DFT results

| crystal | space group | case | method | result |
|---|---|---|---|---|
| CoIrNi<sub>4</sub>Cu<sub>2</sub> | I4/mmm, #139 | - | DFT-LDA | net magnetization 0.42 Bohr magnetons per atom |
| K2PbHfTe4 | P2/m | at 1 GPa | DD-PBE0 | calculated minimum direct energy gap 0.924 eV |